DFT results

[r2SCAN+rVV10] bare Cu(100), O atom (bonded to O, and to 2 Cu of the surface; one of 2 alike) of intact adsorbed O2, coverage 0.99 per nm²: O-O bond distance = 1.50 Å, length of the O-Cu bond to the substrate = 1.93 Å, vertical distance above the highest heavy atom of the adsorbate-free surface = 1.4 Å
[HSE06 at r2SCAN's lattice] monoclinic zirconium(IV) oxide [No. 14], pair made of zirconium-site silicon and an oxygen self-interstitial (Si_Zr–Oᵢ), charge +1, at a 3-fold site of O, C1 symmetry: O–O bond length at the defect = 1.307 Å, interatomic distance d_Si–O from the defect Si, averaged over 2 adjacent O atoms = 1.756 Å
[HSE06 at r2SCAN's lattice] cubic yttrium sesquioxide, pair made of yttrium-site aluminum and an oxygen self-interstitial (Al_Y–Oᵢ), charge 0, C1 symmetry: O–O bond length at the defect = 1.451 Å, interatomic distance d_Al–O from the defect Al, averaged over 2 adjacent O atoms = 1.856 Å